[r2SCAN meta-GGA] Al3Cu2NiSc2Y (No. 38): reflectivity for light of wavelength 450 nm = 52 %, reflectivity for light of wavelength 550 nm = 50 %, reflectivity for light of wavelength 633 nm = 53 %, reflectivity for light of wavelength 650 nm = 53 %
[r2SCAN meta-GGA] Mg-Ga-Sn compound Mg5GaSn4 (No. 123): reflectivity for light of wavelength 450 nm = 75 %, reflectivity for light of wavelength 550 nm = 72 %, reflectivity for light of wavelength 633 nm = 77 %, reflectivity for light of wavelength 650 nm = 78 %
[r2SCAN meta-GGA] Dy-Mg compound DyMg (No. 221): reflectivity for light of wavelength 450 nm = 57 %, reflectivity for light of wavelength 550 nm = 55 %, reflectivity for light of wavelength 633 nm = 55 %, reflectivity for light of wavelength 650 nm = 54 %
[r2SCAN+rVV10] Y2MgSe (R-3m): reflectivity for light of wavelength 450 nm = 46 %, reflectivity for light of wavelength 550 nm = 47 %, reflectivity for light of wavelength 633 nm = 49 %, reflectivity for light of wavelength 650 nm = 47 %
[r2SCAN meta-GGA] calcium palladium germanide (Ca3Pd4Ge2) (No. 12): reflectivity for light of wavelength 450 nm = 39 %, reflectivity for light of wavelength 550 nm = 53 %, reflectivity for light of wavelength 633 nm = 63 %, reflectivity for light of wavelength 650 nm = 64 %
[r2SCAN meta-GGA] silver nickel telluride (AgNi2Te3) (No. 164): reflectivity for light of wavelength 450 nm = 52 %, reflectivity for light of wavelength 550 nm = 57 %, reflectivity for light of wavelength 633 nm = 58 %, reflectivity for light of wavelength 650 nm = 59 %
[r2SCAN meta-GGA] Ru-Ir compound RuIr2 (No. 139): reflectivity for light of wavelength 450 nm = 75 %, reflectivity for light of wavelength 550 nm = 74 %, reflectivity for light of wavelength 633 nm = 75 %, reflectivity for light of wavelength 650 nm = 75 %
[r2SCAN meta-GGA] hafnium nickel tin antimonide (Hf10NiSnSb4) (No. 97): reflectivity for light of wavelength 450 nm = 40 %, reflectivity for light of wavelength 550 nm = 46 %, reflectivity for light of wavelength 633 nm = 52 %, reflectivity for light of wavelength 650 nm = 54 %
[r2SCAN meta-GGA] Rh3In3Sn (R-3m): reflectivity for light of wavelength 450 nm = 41 %, reflectivity for light of wavelength 550 nm = 51 %, reflectivity for light of wavelength 633 nm = 53 %, reflectivity for light of wavelength 650 nm = 53 %
[r2SCAN meta-GGA] strontium nickel phosphide (Sr2Ni12P7) (No. 174): reflectivity for light of wavelength 450 nm = 40 %, reflectivity for light of wavelength 550 nm = 51 %, reflectivity for light of wavelength 633 nm = 56 %, reflectivity for light of wavelength 650 nm = 56 %
[r2SCAN meta-GGA] PrPt5 (P6/mmm): reflectivity for light of wavelength 450 nm = 59 %, reflectivity for light of wavelength 550 nm = 67 %, reflectivity for light of wavelength 633 nm = 64 %, reflectivity for light of wavelength 650 nm = 64 %
[r2SCAN meta-GGA] strontium silver aluminum germanide (Sr3AgAl3Ge2) (No. 189): reflectivity for light of wavelength 450 nm = 54 %, reflectivity for light of wavelength 550 nm = 60 %, reflectivity for light of wavelength 633 nm = 59 %, reflectivity for light of wavelength 650 nm = 58 %